Computed values

Within r2SCAN + SOC, KYTeSe (space group R3m) is found to have a magnitude of the valence-band spin splitting of 0.00 meV and a conduction-band spin splitting of 0.00 meV. Within r²SCAN, TiCo4Zn (space group F-43m) is found to have an absorption cross section per unit volume of a small sphere in water from 400 to 700 nm of 13 μm²/μm³ and an absorption cross section per unit volume of a small sphere in water from 700 to 1350 nm of 3.8 μm²/μm³. Within r²SCAN, Ti3NbAl2C2 (space group P3m1) is found to have a perceptual lightness L* of 72, an a* of 3, a CIELAB yellow-blue coordinate b* of -4 and a CIELAB chroma C* of 5. TaMnFeCo (space group F-43m) was studied in r²SCAN, where its perceptual lightness L* equals 79, its a* equals -2, its CIELAB yellow-blue coordinate b* equals 0.00 and its CIELAB chroma C* equals 2.